Computed values

With HSE06@PBE, we obtain for Sr2Cl2BrI(11-20) surface [R3m] (slab thickness = 7.2 Å) a calculated smallest direct gap of 4.654 eV.
Calculations on CuAu-ordered GaInSb2 with PBEsol yield a frequency of the highest optical mode at Γ in the computed cell of 201.7 cm^-1 and a ΔH_mix relative to InSb (F-43m) and GaSb (F-43m) of 13.60 meV atom⁻¹.
With PBEsol, we obtain for TlCl [Cmcm] ((100) biaxial strain, ε∥ = -0.5%) a lattice parameter a of 4.214 Å, a lattice parameter b of 11.82 Å and a cell parameter along the c axis of 4.640 Å.
With SevenNet-l3i5 (machine-learned potential), we obtain for B2 CoTi [Pm-3m] a volume of 13.2 A^3/atom.